{"formula": "tetragonal intermetallic AuAg2Sn", "sg": "I-4m2", "xc": "LDA", "D(E) averaged from about 0.4 eV below to about 0.4 eV above EF [states/eV per atom]": 0.259}
{"formula": "orthorhombic intermetallic LuNiGa2", "sg": "Cmcm", "xc": "MVS", "D(E) averaged from about 0.4 eV below to about 0.4 eV above EF [states/eV per atom]": 0.344}